Formula; Symmetry; Method; Remark; Mixing energy relative to S and Se in the Cmmm structure [meV atom⁻¹]
Se7S; I4/mmm; PET-OMat-S (machine-learned potential); doubtful: the cell and its end members may not have kept one structure; 8.554
Se3S5; I4/mmm; GGA-PBEsol; doubtful: it includes the strain energy of another functional's geometry; 13.56